Crystal; Symmetry; System; Method; Result; experimental value
Ca2CuZn2As3; P63/mmc; -; r²SCAN; "density 5.07 g/cm^3; decomposition energy (negative if stable) -1 meV/atom; cohesive energy E_c 3.31 eV atom⁻¹"; -
vanadium monoboride; #225; -; r²SCAN; "density 5.27 g/cm^3; cohesive energy E_c 5.92 eV atom⁻¹; total density of states (TDOS) at E_F 0.235 per eV per atom"; VB (CrB type, Cmcm): density 5.44 g/cm³ (pycnometry)
In2Bi; #194; -; r²SCAN; "density 8.38 g/cm^3; decomposition energy (negative if stable) 85 meV/atom; cohesive energy E_c 2.33 eV atom⁻¹; total density of states (TDOS) at E_F 0.42 per eV per atom"; -
V6CoSi; Pm-3; no spin; r²SCAN; "density 6.50 g/cm^3; cohesive energy E_c 4.98 eV atom⁻¹; total density of states (TDOS) at E_F 1.268 per eV per atom"; -